{"compound": "KNa2Mn2O4", "space_group": "Cmcm, #63", "method": "r2SCAN", "total magnetic moment per atom [μ_B/atom]": 0.8}
{"compound": "MnB4O7", "space_group": "Pmn21, #31", "method": "r2SCAN", "largest on-site spin moment [μB]": 4.610}